| compound | system | theory | remark | Rice-Wang change in the work of separation per solute atom (negative if embrittling) (solute left where the cleavage finds it) [eV] | change in the work of separation per area (solute left where the cleavage finds it) [J/m²] |
|---|---|---|---|---|---|
| Mg solute at the Σ11 (113)/[1-10] symmetrical tilt grain boundary of bcc Mo | one impurity atom per 0.99 nm² | DFT-r2SCAN | only its sign was checked against measurements | -0.53 | -0.09 |